Calculated properties

Si5C2F12 in P-43m, no. 215
functional: rev-vdW-DF2
E_f: -2.53 eV/atom

Sr2TiSiO6 in Pnma, no. 62, spin-paired calculation
functional: DFT (r2SCAN)
E_f: -3.27 eV/atom

BaNi2TiO6 in C2/m, no. 12
functional: r²SCAN+U
E_f: -2.18 eV/atom

CsLiMgCl4 in P63, no. 173
functional: DFT (r2SCAN)
E_f: -2.16 eV/atom

MgScGaHfO6 in R3, no spin
functional: DFT (r2SCAN)
E_f: -3.16 eV/atom

GeSbBr8 in C2, no. 5, spin-paired calculation
functional: r²SCAN+rVV10
E_f: -0.55 eV/atom

NbAsO3 in P21/m, no. 11
functional: r²SCAN+rVV10
E_f: -2.17 eV/atom

Sc4GeS3 in I4/mmm, no. 139
functional: DFT (r2SCAN)
E_f: -1.86 eV/atom

SrInRhO4 in Pnma, no. 62
functional: DFT (r2SCAN)
E_f: -1.90 eV/atom

PdAs2O6 in P-31m, no. 162
functional: hybrid DFT (HSE06)
E_f: -1.02 eV/atom

Cu5FeGa4Rh2O13 in P-6m2, no. 187
functional: r²SCAN+U+rVV10
E_f: -1.39 eV/atom

IrSb2O5 in P21/c, no. 14
functional: r²SCAN+rVV10
E_f: -1.26 eV/atom

Ir3Cu5 in R-3m, no. 166
functional: DFT (r2SCAN)
E_f: 0.06 eV/atom

YNbF6 in R-3m, no. 166
functional: DFT (r2SCAN)
E_f: -3.68 eV/atom

Ti2S in Pnnm, no. 58
functional: DFT (r2SCAN)
E_f: -1.21 eV/atom

PdGeSb2S6 in C2/m, no. 12
functional: r²SCAN+rVV10
E_f: -0.31 eV/atom

AlMo3O6 in P-1, no. 2
functional: DFT (r2SCAN)
E_f: -2.11 eV/atom

CrIr2Ag in P4/mmm, no. 123
functional: DFT (r2SCAN)
E_f: -0.14 eV/atom

NbSeF2 in P-1, no. 2
functional: r²SCAN+rVV10
E_f: -2.41 eV/atom

Hf2TeO6 in P21/c, no. 14
functional: r²SCAN+rVV10
E_f: -2.93 eV/atom

Ni2Bi in C2/m, no. 12
functional: r²SCAN+rVV10
E_f: 0.04 eV/atom

ordered MnNiSb0.25As0.75 in P-43m, no. 215
functional: DFT (r2SCAN)
E_f: -0.39 eV/atom

Y2NbS5 in R-3m, no. 166
functional: r²SCAN+rVV10
E_f: -1.74 eV/atom

Ni2Pd3 in P-3m1
functional: DFT (r2SCAN)
E_f: 0.01 eV/atom